With HSE06, we obtain for Zr₄CoSe₈ [C2/m, monoclinic] (remark: doubtful: it includes the strain energy of another functional's geometry) a formation energy of -1.45 eV/atom.
Calculations on rock-salt MgS [Fm3̄m, cubic] with HSE06 (remark: doubtful: it includes the strain energy of another functional's geometry) yield a formation energy of -1.57 eV/atom. Measurements on it find a formation enthalpy of -84.39 kcal/mol (298 K).
Calculations on Ni₂Cu [Immm, orthorhombic] with RPA@PBEsol (remark: doubtful: it includes the strain energy of another functional's geometry) yield a formation energy of 0.03 eV/atom.
With mBEEF, we obtain for SrAg2S2 [I41/amd] (remark: doubtful: it includes the strain energy of another functional's geometry) a formation energy of -1.06 eV/atom.
Calculations on Ti₂Sn [P6₃/mmc, hexagonal] with PBEsol yield a formation energy of -0.41 eV/atom.
With optB88-vdW, we obtain for InGa2BN4 [R3m] a formation energy of -0.26 eV/atom.
Calculations on SrLa₂PbO₆ [R3̄, rhombohedral] with r²SCAN yield a formation energy of -2.79 eV/atom.
With r²SCAN-L, we obtain for Fe6BP2 [P-62m] (spins ferromagnetic) (remark: doubtful: it includes the strain energy of another functional's geometry) a formation energy of -0.30 eV/atom.